Computed values

Formula, Symmetry, Method, Formation energy from the elements [eV/atom]
InGaBaS4, "P4/nbm, #125", PBEsol, -1.1